Calculated properties

compound & space group & functional & bulk modulus [GPa] \\
\hline
In4GaN2Sb3 & R3m, No. 160 & PET-OMat-S (machine-learned potential) & 47 \\
La3LuNa4O4 & I4mm, No. 107 & DFT (PBEsol) & 20 \\